DFT results

| crystal | space group | system | theory | remark | result | experimental value |
|---|---|---|---|---|---|---|
| In3P2As (11-20) | P3m1 | 4.2 Å slab | DFT (PBEsol) | - | ionization energy 5.3 eV | - |
| wurtzite CdS (10-10) | - | 3.6 Å slab | PBE+D3(BJ) | - | specific surface energy 0.4 J/m2 | - |
| ZnSiTe3 | R3m | sheet, number of layers: 3 | rev-vdW-DF2 | doubtful | workfunction 5.0 eV | - |
| NbW2S5Se | Cm | sheet, 1 layer | MS2 | - | density of states within about 0.2 eV of the Fermi energy 0.385 states/eV per atom | - |
| β-RuP4 (001) | P-1 | 11.6 Å slab | DFT (PBEsol) | - | average nearest-neighbor distance 2.214 Å; z_max − z_min of the slab's atomic positions 10.71 Å; smallest interatomic separation 2.184 Å | - |
| cubic diamond (C) | - | (111)-oriented surface, H-capped slab of thickness 14.4 Å | DFT (PBE) | - | computed lowest direct bandgap 2.654 eV | bulk C (diamond, Fd-3m): smallest direct gap 7.02 eV (single crystal, 295 K, type IIb, optical) |
| AgNa2LiO2 | C2/c | - | MACE-MPA-0 (machine-learned potential) | - | K0 42 GPa | - |
| ordered PtSe0.25S1.75 | P3m1 | sheet, layer count 1 | DFT-LDA | doubtful | conduction band minimum below the vacuum level 4.6 eV | - |
| InAuTe2 (11-20) | P3m1 | 4.5 Å slab | DFT (PBEsol) | - | conduction band minimum below the vacuum level 3.9 eV | - |
| wurtzite AlAs | - | - | rev-vdW-DF2 | - | computed bandgap energy 1.7 eV | AlAs (F-43m): band gap 2.16 eV (298 K) |
| AlInCTe | R3m | - | DFT-LDA | - | computed bandgap energy 0.7 eV | - |
| Bi4S3Te3 | - | I substituting for S (3-fold site) in a sheet, 1 in 6 | revPBE+D3(BJ) | doubtful | workfunction 4.4 eV | - |
| Mn3GaN | Pm-3m | - | DFT (PBE) | - | density of states within about 0.4 eV of the Fermi energy 0.671 states/eV per atom; spin polarization near EF -19.75 %; max. atomic spin moment ms 1.006 μ_B | Mn3GaN (cubic, Pm-3m): ordered moment 2.34 μB (for Mn, 4.2 K) |
| ordered W0.5Mo0.5S0.5Te1.5 | Pmn21 | - | PBE+D3(BJ) | - | conduction-band effective mass 0.68 m_0 | - |
| beta-Si3N4 (0001) | P63/m | 4.4 Å slab | DFT (PBEsol) | - | computed bandgap energy 1.2 eV | bulk Si3N4 (amorphous): band gap 5.0 eV (approximate value) |
| Ti2TaHfGe4Si4 | C222 | - | DFT (PBE) | doubtful: it includes the strain energy of another functional's geometry | enthalpy of mixing ΔH_mix from the F222 end members HfTiGe2Si2 and TaTiGe2Si2 -5.439 meV atom⁻¹ | - |